Simulation summary

## Pt-Cu-Ni compound Pt2Cu3Ni3 [Fmmm, #69]
DFT-PBEsol results
formation energy: -0.1 eV/atom

## titanium tungsten nitride (TiWN2) [Pmmn, #59]
DFT-r2SCAN results
formation energy: -1.1 eV/atom

## gallium indium sulfide (Ga3In2S2) [R-3m, #166]
vdW-DF3-opt1 results
remark: doubtful: it includes the strain energy of another functional's geometry
formation energy: -0.1 eV/atom

## Hf-Au-Al compound HfAu2Al [Fm-3m, #225]
SCAN results
formation energy: -0.7 eV/atom

## copper iridium germanide (Cu3Ir4Ge2) [P-3m1, #164]
MACE-MPA-0 (machine-learned potential) results
formation energy: 0.0 eV/atom

## HgPb3S2Se2 [Pmm2, #25]
rSCAN results
formation energy: -0.5 eV/atom

## CdAl2Te4 [P-42m]
DFT-PBEsol results
formation energy: -0.4 eV/atom

## Ti3Mg5 [Pmmm]
MACE-MPA-0 (machine-learned potential) results
formation energy: 0.2 eV/atom